Simulation summary

We ran RPBE on the (001) surface plane of pyrite-type platinum dibismuthide (13.4 Å film) (remark: doubtful: it includes the strain energy of another functional's geometry) and found that its surface energy is 0.56 J/m2.
When the (311) surface of Li2O in Fm-3m (12.6 Å film) is calculated with PBEsol+D3 (remark: doubtful: it includes the strain energy of another functional's geometry), the surface energy is 1.94 J/m2.
When the (10-10) surface plane of PdSe (palladium monoselenide) in P6_3/mmc (6.6 Å film) is calculated with LDA (remark: doubtful: it includes the strain energy of another functional's geometry), the surface energy is 0.67 J/m2.
When the (100) surface plane of BS4V in I-4 (12.6 Å film) is calculated with PET-MAD-S 1.6+D3(BJ) (machine-learned potential), the surface energy is 0.37 J/m2.